Simulation summary

reaction Cu(hfac)(cod)* → Cu(hfac)* + cod* on Al-terminated θ-CuAl2(001) precovered with 13.7 H per nm², 1.83 nm² cell, cod: 1,5-cyclooctadiene, hfac: hexafluoroacetylacetonate by harmonic transition-state theory on RPBE//rev-vdW-DF2 (remark: the barrier may be too high, as the path starts above the reactants' lowest state; the surface itself rearranges; the layer rearranges into a higher form than its reference, and a lower one may exist; may include a further rebuilding of the surface; the path may rise further; any barrier to entering the layer is left out; only an estimate, as no saddle converged; may be too fast, as any rise to the separated fragments isn't counted; further bonds break past the saddle) => log10 of the reaction probability per collision from the gas (300 °C, if the layer doesn't block it) -12.4
gas-phase reaction RhCl(PF3)2 → RhCl(PF3) + PF3 by a collision-limit estimate on ωB97M(2)//PBE0-D3(BJ) (remark: not checked against measurements; spin-orbit coupling is treated only roughly; a ground state's spin is unsure) => log10 of an upper bound on the high-pressure rate constant in s⁻¹ (300 °C) -0.8, log10 of an upper bound on the high-pressure rate constant in s⁻¹ (400 °C) 2.2
one Si atom on free-standing monolayer h-BN with a divacancy, at the transition state for passing through by HSE06-D3(BJ) on r²SCAN+rVV10 geometries => calculated gap between the filled and empty levels at Γ (in a periodic sheet of 70 atoms) 2.60 eV
Ge(100)-(2×1):H,OH with one of each on every dimer and all OH along the same edge of the row, N atom (in N2, which has no bond to the surface; bonded to N; accepting an H bond from O; one of 2 alike) of reacted N2O (split into N2 (with no bond to the surface) and O (on Ge)), surface coverage 0.78 nm⁻² by r²SCAN ΔSCF on r²SCAN+rVV10 geometries (remark: not checked against measurements; other products may be lower; less sure, as electrons probably drifted into a level that the hole pulls down; a charge-transfer final state, so the main line may lie higher) => core-level N 1s binding-energy shift (relative to N bonded to N in gaseous N2O) -2.37 eV, final-state (screening) part of the N 1s shift (relative to N bonded to N in gaseous N2O) -2.72 eV
Ga-Zn-O in the amorphous phase (Ga:Zn at. ratio 5:1), O atom (neighbours Ga at 1.86 Å (which has 5 O), Ga at 1.87 Å (5 O), Ga at 2.06 Å (5 O), Zn at 2.43 Å (5 O)), sample 5, generated by quenching, no defect introduced by LAK ΔSCF on r²SCAN geometries (remark: not checked against measurements; a learned potential made the glass) => core-level O 1s binding-energy shift (relative to its element's mean in the defect-free film) -0.28 eV
wurtzite AlN (space group P63mc), Be on Al's site next to Zn on Al's site, charge -1, spin 1/2, about Cs symmetry, nucleus: Al with 4 N at 1.87 to 1.90 Å, 1.9 Å from the atom with the most spin, mean of 2 alike by DD-PBE0 on HSE06 geometries (remark: the isotropic part lacks core polarization) => isotropic ²⁷Al hyperfine coupling a -25.4 MHz, axial ²⁷Al hyperfine coupling b (A∥ = a + 2b) 0.92 MHz
hydroxylated hexagonal La₂O₃(0001) (10.0 OH/nm²), C atom (in C4H13N2OZr; bonded to 3 H and N; one of 4 alike) of the adsorbed product of the step O-Zr(NMe2)3* + H2O → O-Zr(NMe2)2(OH)* + HNMe2 (earlier: Zr(NMe2)4 binds at O-H and loses NMe2 as HNMe2), surface coverage 0.83 nm⁻² by r²SCAN on r²SCAN+rVV10 geometries (remark: one of several forms of this termination; the surface is metastable, as it has a lower form; the product may have lower forms) => Bader charge of C (ground state) 0.37 e, range of the initial-state C 1s shifts over the like atoms (highest less lowest) 0.28 eV
low-cristobalite SiO₂ (101) facet terminated by single silanols at 4.9/nm², Si atom (in C3H9O4Si; bonded to 2 O and C, and to O of the surface) of the adsorbed product of the step O-SiMe2(OMe)* + O3 → O-SiMe(OMe)(OOOMe)* (earlier: SiMe2(OMe)2 binds at O-H and loses OMe as MeOH), surface coverage 0.61 nm⁻² by HSE06 ΔSCF on r²SCAN+rVV10 geometries (remark: its lab check passed, but had no case like this; the product may have lower forms) => core-level Si 2p3/2 binding energy (from the vacuum level of the adsorbate-free surface, calibrated to one measured line) 108.20 eV, core-level Si 2p3/2 binding-energy shift (relative to the substrate's own line) -0.49 eV
Pt_3 on single-layer MoSe₂, unreacted with the surface by rev-vdW-DF2 (remark: the same calculation in r2SCAN+rVV10 missed its lab check) => energy of the heaped or upright form less the flat-lying form -0.71 eV
C on Si's site near the interface of nitrided SiO2 on 4H-SiC(11-20), 2.3 Å into the 4H-SiC from interface 1, at a site bonded to 3 C + 1 N by HSE06 (remark: one site in one model; this method missed its lab check) => isotropic C-13 hyperfine coupling of the atom with the most spin (charge state +1) 87.4 MHz
polar Pca2_1 Hf₀.₅Zr₀.₅O₂(001) slab between the O faces of two RuO₂(100) electrodes shorted together, 8 cation planes thick, ordered alloy, rutile RuO2 strained to fit the film, abrupt single-domain model, polarization counted from cubic fluorite, with 1/2 O removed and 1/2 N added for each outermost cation at its top interface by LDA on r²SCAN+rVV10 geometries (remark: not checked against measurements; an electrode reconstructed; an energy is sensitive to spin) => energy difference between the polarities (polarized up minus down) 0.27 J/m²
bilayer of BiTeCl (Te-Bi-Cl from the bottom) sliding from AbC AcB to AbC BaC stacking, site order: bottom to top, uppercase = anion by r²SCAN+rVV10 (remark: not checked against measurements) => magnitude of the electrostatic potential step across a lone BiTeCl layer on this lattice 0.980 V, change in the electrostatic potential step (vacuum above minus below) 53.2 mV, switchable 2D polarization (half the magnitude of the change in the vertical dipole per area) 0.236 pC/m, interlayer binding energy (in AbC BaC stacking) 13.08 meV/Å², sliding barrier (out of AbC BaC stacking) 25.60 meV per unit cell, sliding barrier per area (out of AbC BaC stacking) 1.639 meV/Å²